First-principles data

compound, system, functional, remark, result
aqueous reaction of HF2⁻ with the borosilicate glass model cluster Si(OH)3-OB(OH)3⁻ to break the Si-O bond, "3 additional explicit water molecules, 1 M etchant, associative mechanism", LC-ωPBE-D3(BJ)/SMD//B3LYP-D4, this method missed its lab check; continuum solvation is poor at so high a charge, "complexation free energy at 25 °C (reactant complex minus separated reactants) 11.6 kJ mol⁻¹; first transition-state free energy referenced to the reactants at infinite separation (silicon–fluorine bond formation, 25 °C) 63.9 kJ mol⁻¹; ΔG(INT) vs. separated reactants (adduct, 25 °C) 54.0 kJ mol⁻¹; Gibbs energy change from the separated reactants to transition state 2 (Si–O bond scission accompanied by 2 hydrogen transfers) at 25 °C 58.7 kJ mol⁻¹; relative Gibbs energy of the post-reaction complex (25 °C, separated reactants as zero) 13.8 kJ mol⁻¹"
Si–Cl bond cleavage in SiCl2(OH)-Cl by HF in aqueous solution, "3 additional explicit water molecules, 1 M etchant, associative mechanism", LC-ωPBE-D3(BJ)/SMD//B3LYP-D4, this method missed its lab check, "complexation free energy at 25 °C (reactant complex minus separated reactants) 14.7 kJ mol⁻¹; ΔG_TS1 vs. isolated reactants (Si–F bond making plus 2 H transfers, T = 25 °C) 49.7 kJ mol⁻¹; ΔG(INT) vs. separated reactants (adduct, 25 °C) 4.5 kJ mol⁻¹; Gibbs energy at 25 °C of the second transition state, where the silicon–chlorine bond breaks, referenced to infinitely separated reactants 11.4 kJ mol⁻¹; relative Gibbs energy of the post-reaction complex (25 °C, separated reactants as zero) -21.4 kJ mol⁻¹"
Ge-H oxidation of Ge(OH)3-H by H2O2(aq), "3 additional explicit water molecules, 1 M etchant, stepwise oxidation", PBE0-D3(BJ)/SMD//B3LYP-D4, this method missed its lab check, "complexation free energy at 25 °C (reactant complex minus separated reactants) 16.7 kJ mol⁻¹; ΔG_TS1 vs. isolated reactants (Ge–O bond making plus 2 H transfers, T = 25 °C) 71.8 kJ mol⁻¹; ΔG(INT) vs. separated reactants (adduct, 25 °C) 68.4 kJ mol⁻¹; Gibbs energy at 25 °C of the 2nd TS (forming bond H–O, breaking bonds Ge–H and O–O) minus that of the separated reactants 124.7 kJ mol⁻¹; relative Gibbs energy of the post-reaction complex (25 °C, separated reactants as zero) -358.4 kJ mol⁻¹"
Si–C bond cleavage in the SiC or SiCO cluster model Si(OH)3-CH2SiH3 by HF in aqueous solution, "1 further explicit water, etchant at 1 mol/L, dissociative path", r2SCAN-D4/SMD//B3LYP-D4, this method missed its lab check, "complexation free energy at 25 °C (reactant complex minus separated reactants) 15.2 kJ mol⁻¹; Gibbs energy of the first transition state relative to the separated reactants (Si-C breaks and 2 H transfers, 25 °C) 144.1 kJ/mol; free energy of the bond-cleaved intermediate (no replacement group bound) with respect to the isolated reactants at 25 °C 104.2 kJ mol⁻¹; TS2 free energy at 25 °C referenced to infinitely separated reactants (Si-F bond forming, 2 H transfers) 133.3 kJ mol⁻¹; relative Gibbs energy of the post-reaction complex (25 °C, separated reactants as zero) -85.5 kJ mol⁻¹"
aqueous cleavage of the Si-B bond of Si(OH)3-BH3⁻ (a cluster model of boron-doped silicon) by OH⁻, "reactants plus 3 explicit H2O, etchant conc. 1 M, dissociative mechanism", ωB97M-V/SMD//B3LYP-D4, this method missed its lab check; continuum solvation is poor at so high a charge, "complexation free energy at 25 °C (reactant complex minus separated reactants) 13.5 kJ mol⁻¹; Gibbs energy of the first transition state relative to the separated reactants (Si-B breaks and 2 H transfers, 25 °C) 138.3 kJ/mol; free energy of the bond-cleaved intermediate (no replacement group bound) with respect to the isolated reactants at 25 °C 30.1 kJ mol⁻¹; G(TS2) − ΣG(isolated reactants) for the Si–O bond-forming step at 25 °C 58.1 kJ mol⁻¹; relative Gibbs energy of the post-reaction complex (25 °C, separated reactants as zero) -105.0 kJ mol⁻¹"
the aqueous cleavage of the In-N bond of In(OH)2(H2O)-NH2 (a cluster model of InN) by H3PO4, "3 further explicit waters, etchant at 1 mol/L, a path on which the metal first binds the new group", PBE0-D3(BJ)/SMD//B3LYP-D4, this method missed its lab check; includes the metal's uptake of water; the metal may hold too few waters, "complexation free energy at 25 °C (reactant complex minus separated reactants) -41.9 kJ mol⁻¹; first transition-state free energy referenced to the reactants at infinite separation (indium–oxygen bond formation, 25 °C) -31.2 kJ mol⁻¹; Gibbs free energy change from the separated reactants to the bond-intact intermediate bearing a new non-water ligand on the metal center at 25 °C -68.8 kJ mol⁻¹; Gibbs energy at 25 °C of the second transition state, where the indium–nitrogen bond breaks, referenced to infinitely separated reactants -9.0 kJ mol⁻¹; relative Gibbs energy of the post-reaction complex (25 °C, separated reactants as zero) -51.7 kJ mol⁻¹"
cleavage of the Si-Cl bond in SiCl2(OH)-Cl by aqueous F⁻, "3 additional explicit water molecules, 1 M etchant, associative mechanism", DLPNO-CCSD(T)/CBS//B3LYP-D4 plus ωB97M-V/SMD solvation, this method missed its lab check, "complexation free energy at 25 °C (reactant complex minus separated reactants) 7.4 kJ mol⁻¹; first transition-state free energy referenced to the reactants at infinite separation (silicon–fluorine bond formation, 25 °C) 39.8 kJ mol⁻¹; ΔG(INT) vs. separated reactants (adduct, 25 °C) -32.1 kJ mol⁻¹; Gibbs energy at 25 °C of the second transition state, where the silicon–chlorine bond breaks, referenced to infinitely separated reactants -27.7 kJ mol⁻¹; relative Gibbs energy of the post-reaction complex (25 °C, separated reactants as zero) -56.4 kJ mol⁻¹"
H3PO4-mediated Si–O bond scission in the SiO2 model cluster Si(OSiH3)3-OH in water, "3 additional explicit water molecules, 1 M etchant, associative mechanism", LC-ωPBE-D3(BJ)/SMD//B3LYP-D4, this method missed its lab check, "complexation free energy at 25 °C (reactant complex minus separated reactants) 20.9 kJ mol⁻¹; first transition-state free energy referenced to the reactants at infinite separation (silicon–oxygen bond formation, 25 °C) 58.3 kJ mol⁻¹; Gibbs energy change from the separated reactants to the first intermediate (adduct) at 25 °C 52.0 kJ mol⁻¹; ΔG of TS2 vs. separated reactants (H transfer, 25 °C) 64.7 kJ mol⁻¹; free energy of intermediate 2 (an adduct) with respect to the isolated reactants at 25 °C 56.2 kJ mol⁻¹; Gibbs free energy of TS3 (Si-O bond cleavage) relative to the separated reactants at 25 °C 61.0 kJ mol⁻¹"
"Si(CH3)3–NHSiH3 + H2O (aqueous Si–N cleavage, SiCN cluster model)", "direct reaction in pure water with 3 more waters included explicitly, no intermediate adduct", ωB97M-V/SMD//B3LYP-D4, this method missed its lab check, "complexation free energy at 25 °C (reactant complex minus separated reactants) 19.5 kJ mol⁻¹; ΔG‡ relative to separated reactants (Si-O forming, Si-N breaking, H transfer, 25 °C) 120.8 kJ mol⁻¹; relative Gibbs energy of the post-reaction complex (25 °C, separated reactants as zero) -12.0 kJ mol⁻¹"
the aqueous cleavage of the Sn-O bond of Sn(OH)3-OSi(OH)3 (a cluster model of a silicate of Sn) by HF2⁻, "3 further explicit waters, etchant at 1 mol/L, a path on which the metal first binds the new group", LC-ωPBE-D3(BJ)/SMD//B3LYP-D4, "this method missed its lab check; includes the metal's uptake of water; the metal may hold too few waters; forms with a further bridge, which can be much lower, were left out", "complexation free energy at 25 °C (reactant complex minus separated reactants) -47.4 kJ mol⁻¹; first transition-state free energy referenced to the reactants at infinite separation (tin–fluorine bond formation, 25 °C) -10.8 kJ mol⁻¹; free energy of intermediate 1 (bond not yet cleaved, new ligand other than water bound to the metal) at 25 °C with respect to the separated reactants -75.2 kJ mol⁻¹; G(TS2) − ΣG(isolated reactants) for the Sn–F bond-forming step at 25 °C -26.3 kJ mol⁻¹; Gibbs energy of the 2nd intermediate with respect to the infinitely separated reactants at 25 °C (bond retained, new group other than water coordinated to the metal) -90.6 kJ mol⁻¹; relative free energy of TS3 (2 H transfers, 25 °C, isolated reactants = 0) -64.2 kJ mol⁻¹"
the aqueous cleavage of the Si-Ge bond of Si(SiH3)2(OH)-GeH3 (a cluster model of SiGe) by F⁻, "3 further explicit waters, etchant at 1 mol/L, associative path", PBE0-D3(BJ)/SMD//B3LYP-D4, this method missed its lab check, "complexation free energy at 25 °C (reactant complex minus separated reactants) 14.1 kJ mol⁻¹; first transition-state free energy referenced to the reactants at infinite separation (silicon–fluorine bond formation, 25 °C) 53.6 kJ mol⁻¹; Gibbs energy change from the separated reactants to the first intermediate (adduct) at 25 °C 31.5 kJ mol⁻¹; ΔG(IM2) relative to isolated reactants (bond cleaved, new group on central atom, T = 25 °C) 31.8 kJ mol⁻¹; ΔG(TS3, H transfer) vs. separated reactants at 25 °C 49.2 kJ mol⁻¹; relative Gibbs energy of the post-reaction complex (25 °C, separated reactants as zero) -25.2 kJ mol⁻¹"
aqueous cleavage of the Si-O bond of SiF3-OSO2OH (a cluster model of SiO2 in sulfuric acid) by H3PO4, "3 additional explicit water molecules, 1 M etchant, associative mechanism", r2SCAN-D4/SMD//B3LYP-D4, this method missed its lab check, "complexation free energy at 25 °C (reactant complex minus separated reactants) -49.2 kJ mol⁻¹; first transition-state free energy referenced to the reactants at infinite separation (silicon–oxygen bond formation, 25 °C) -36.2 kJ mol⁻¹; Gibbs energy change from the separated reactants to the first intermediate (adduct) at 25 °C -61.5 kJ mol⁻¹; G(TS2) − ΣG(isolated reactants) for the Si–O bond-forming step at 25 °C -45.3 kJ mol⁻¹; free energy of intermediate 2 (an adduct) with respect to the isolated reactants at 25 °C -72.0 kJ mol⁻¹; ΔG‡ for Si-O cleavage with H transfer via TS3 measured from the separated reactants at 25 °C -39.4 kJ mol⁻¹"
HCl-mediated Ge–Si bond scission in the SiGe model cluster GeH2(SiH3)-SiH3 in water, "3 additional explicit water molecules, 1 M preassociated etchant, direct pathway without adduct formation", LC-ωPBE-D3(BJ)/SMD//B3LYP-D4, this method missed its lab check, "complexation free energy at 25 °C (reactant complex minus separated reactants) 29.0 kJ mol⁻¹; ΔG‡ relative to separated reactants (Ge-Cl forming, Ge-Si breaking, H transfer, 25 °C) 159.1 kJ mol⁻¹; relative Gibbs energy of the post-reaction complex (25 °C, separated reactants as zero) 6.6 kJ mol⁻¹"
rupture of the Zr–O linkage of Zr(OH)3–OSi(OH)3 (a molecular model of zirconium silicate) on reaction with H3PO4 in water, "3 extra explicit H2O, [etchant] = 1 M, incoming ligand coordinates to the metal first", r2SCAN-D4/SMD//B3LYP-D4, "this method missed its lab check; includes the metal's uptake of water; the metal may hold too few waters; forms with a further bridge, which can be much lower, were left out", "complexation free energy at 25 °C (reactant complex minus separated reactants) -68.7 kJ mol⁻¹; first transition-state free energy referenced to the reactants at infinite separation (zirconium–oxygen bond formation, 25 °C) -33.9 kJ mol⁻¹; free energy of intermediate 1 (bond not yet cleaved, new ligand other than water bound to the metal) at 25 °C with respect to the separated reactants -86.1 kJ mol⁻¹; Gibbs energy of the 2nd intermediate with respect to the infinitely separated reactants at 25 °C (bond retained, new group other than water coordinated to the metal) -52.8 kJ mol⁻¹; Gibbs free energy of TS3 (Zr-O bond cleavage) relative to the separated reactants at 25 °C -38.5 kJ mol⁻¹; relative Gibbs energy of the post-reaction complex (25 °C, separated reactants as zero) -55.1 kJ mol⁻¹"
Ge-Ge bond oxidation by aqueous H2O2 in wet etching of germanium (modeled as a Ge(GeH3)3-GeH3 cluster), "etchant conc. 1 M, single-step oxidation, 3 added explicit H₂O", LC-ωPBE-D3(BJ)/SMD//B3LYP-D4, this method missed its lab check, "complexation free energy at 25 °C (reactant complex minus separated reactants) 24.9 kJ mol⁻¹; Gibbs energy of the transition state relative to the separated reactants (2 Ge-O bonds form, Ge-Ge breaks, O-O breaks and H transfer, 25 °C) 210.9 kJ/mol; relative Gibbs energy of the post-reaction complex (25 °C, separated reactants as zero) -318.3 kJ mol⁻¹"
the aqueous cleavage of the Si-C bond of Si(OH)2F-CH2SiH3 (a cluster model of SiC or SiCO) by HF2⁻, "3 further explicit waters, etchant at 1 mol/L, associative path", DLPNO-CCSD(T)/CBS//B3LYP-D4 plus ωB97M-V/SMD solvation, this method missed its lab check, "complexation free energy at 25 °C (reactant complex minus separated reactants) 13.1 kJ mol⁻¹; Gibbs free energy of the first transition state (Si-F bond formation and H transfer) relative to the separated reactants at 25 °C 68.9 kJ mol⁻¹; ΔG(INT) vs. separated reactants (adduct, 25 °C) 26.6 kJ mol⁻¹; ΔG_TS2 relative to the free reactants (Si-C breaking with H transfer, T = 25 °C) 142.0 kJ mol⁻¹; relative Gibbs energy of the post-reaction complex (25 °C, separated reactants as zero) -99.3 kJ mol⁻¹"
aqueous cleavage of the Si-O bond of Si(CH(CH3)2)(OH)2-OSiH3 (a cluster model of a low-k film or a silane's monolayer) by water (helped by H3PO4), "3 additional explicit water molecules, 1 M etchant, associative mechanism", LC-ωPBE-D3(BJ)/SMD//B3LYP-D4, this method missed its lab check, "complexation free energy at 25 °C (reactant complex minus separated reactants) 11.7 kJ mol⁻¹; Gibbs free energy of the first transition state (Si-O bond formation and H transfer) relative to the separated reactants at 25 °C 99.5 kJ mol⁻¹; ΔG(INT) vs. separated reactants (adduct, 25 °C) 97.6 kJ mol⁻¹; relative Gibbs energy of the post-reaction complex (25 °C, separated reactants as zero) 48.8 kJ mol⁻¹"
"aqueous reaction Si(NH2)2(OH)-NHSiH3 + OH⁻ (Si–N scission, SiN_x cluster model)", "no further explicit waters, etchant at 1 mol/L, associative path", PBE0-D3(BJ)/SMD//B3LYP-D4, "this method missed its lab check; with so few waters the separated reactants lie too high, so the etchant seems too reactive", "complexation free energy at 25 °C (reactant complex minus separated reactants) -33.6 kJ mol⁻¹; Gibbs free energy of the first transition state (Si-O bond formation and H transfer) relative to the separated reactants at 25 °C 34.1 kJ mol⁻¹; ΔG(INT) vs. separated reactants (adduct, 25 °C) -6.6 kJ mol⁻¹; free energy of the second transition state (Si–N bond breaking and hydrogen transfer) with respect to the isolated reactants at 25 °C 39.8 kJ mol⁻¹; relative Gibbs energy of the post-reaction complex (25 °C, separated reactants as zero) -45.1 kJ mol⁻¹"
HF-assisted hydrolysis of the Si–F bond in SiH3-F in aqueous solution, "3 additional explicit water molecules, 1 M etchant, associative mechanism", DLPNO-CCSD(T)/CBS//B3LYP-D4 plus ωB97M-V/SMD solvation, this method missed its lab check, "complexation free energy at 25 °C (reactant complex minus separated reactants) 30.5 kJ mol⁻¹; ΔG(INT) vs. separated reactants (adduct, 25 °C) 27.8 kJ mol⁻¹; Gibbs energy change from the separated reactants to transition state 2 (Si–F bond scission accompanied by 5 hydrogen transfers) at 25 °C 75.3 kJ mol⁻¹; relative Gibbs energy of the post-reaction complex (25 °C, separated reactants as zero) 57.7 kJ mol⁻¹"
aqueous cleavage of the P-O bond of PO(OH)2-OPO(OH)2 (a cluster model of phosphosilicate glass) by HF with H3O⁺, "3 additional explicit water molecules, 1 M preassociated etchant, associative pathway", r2SCAN-D4/SMD//B3LYP-D4, this method missed its lab check, "complexation free energy at 25 °C (reactant complex minus separated reactants) -19.0 kJ mol⁻¹; ΔG_TS1 vs. isolated reactants (P–F bond making plus 3 H transfers, T = 25 °C) 52.4 kJ mol⁻¹; Gibbs energy change from the separated reactants to the first intermediate (adduct) at 25 °C 47.0 kJ mol⁻¹; free energy of intermediate 2 (an adduct) with respect to the isolated reactants at 25 °C 20.6 kJ mol⁻¹; ΔG‡ for P-O cleavage with H transfer via TS3 measured from the separated reactants at 25 °C 24.4 kJ mol⁻¹; relative Gibbs energy of the post-reaction complex (25 °C, separated reactants as zero) -44.0 kJ mol⁻¹"
"the aqueous cleavage of the Si-O bond of Si(OH)-O at a corner of the prism Si6O9, on the edge between its two triangles, whose other corners bear H (a cluster model of SiO2) by H3PO4", "3 further explicit waters, etchant at 1 mol/L, associative path", PBE0-D3(BJ)/SMD//B3LYP-D4, this method missed its lab check, "complexation free energy at 25 °C (reactant complex minus separated reactants) 10.1 kJ mol⁻¹; first transition-state free energy referenced to the reactants at infinite separation (silicon–oxygen bond formation, 25 °C) 54.0 kJ mol⁻¹; ΔG(INT) vs. separated reactants (adduct, 25 °C) 41.5 kJ mol⁻¹; Gibbs energy change from the separated reactants to transition state 2 (Si–O bond scission accompanied by 2 hydrogen transfers) at 25 °C 84.4 kJ mol⁻¹; relative Gibbs energy of the post-reaction complex (25 °C, separated reactants as zero) 14.8 kJ mol⁻¹"
Si-H bond cleavage in Si(SiH3)2(OH)-H (Si cluster model) by aqueous F⁻, "3 additional explicit water molecules, 1 M etchant, associative mechanism", LC-ωPBE-D3(BJ)/SMD//B3LYP-D4, this method missed its lab check, "complexation free energy at 25 °C (reactant complex minus separated reactants) 24.3 kJ mol⁻¹; first transition-state free energy referenced to the reactants at infinite separation (silicon–fluorine bond formation, 25 °C) 52.1 kJ mol⁻¹; ΔG(INT) vs. separated reactants (adduct, 25 °C) 40.3 kJ mol⁻¹; ΔG‡ of TS2 measured from the separated reactants at 25 °C (Si–H scission and 2 H transfers) 91.6 kJ mol⁻¹; relative Gibbs energy of the post-reaction complex (25 °C, separated reactants as zero) -26.8 kJ mol⁻¹"
the aqueous cleavage of the Ge-O bond of Ge(OH)2F-OSiH3 (a cluster model of SiGe's oxide) by H2O2 (keeping its O-O bond), "3 further explicit waters, etchant at 1 mol/L, associative path", ωB97M-V/SMD//B3LYP-D4, this method missed its lab check, "complexation free energy at 25 °C (reactant complex minus separated reactants) 22.0 kJ mol⁻¹; Gibbs free energy of the first transition state (Ge-O bond formation and H transfer) relative to the separated reactants at 25 °C 33.3 kJ mol⁻¹; Gibbs energy change from the separated reactants to the first intermediate (adduct) at 25 °C 25.8 kJ mol⁻¹; ΔG of TS2 vs. separated reactants (H transfer, 25 °C) 40.2 kJ mol⁻¹; free energy of intermediate 2 (an adduct) with respect to the isolated reactants at 25 °C 38.8 kJ mol⁻¹; Gibbs free energy of TS3 (Ge-O bond cleavage) relative to the separated reactants at 25 °C 51.8 kJ mol⁻¹"
NH3-promoted Si–O hydrolysis in water of Si(CH3)(OH)2-OSiH3 (a cluster model of low-k organosilicate glass), "3 additional explicit water molecules, 1 M etchant, associative mechanism", PBE0-D3(BJ)/SMD//B3LYP-D4, this method missed its lab check, "complexation free energy at 25 °C (reactant complex minus separated reactants) 9.3 kJ mol⁻¹; Gibbs free energy of the first transition state (Si-O bond formation and H transfer) relative to the separated reactants at 25 °C 60.6 kJ mol⁻¹; ΔG(INT) vs. separated reactants (adduct, 25 °C) 61.7 kJ mol⁻¹; Gibbs energy at 25 °C of the second transition state, where the silicon–oxygen bond breaks, referenced to infinitely separated reactants 67.1 kJ mol⁻¹; relative Gibbs energy of the post-reaction complex (25 °C, separated reactants as zero) 15.0 kJ mol⁻¹"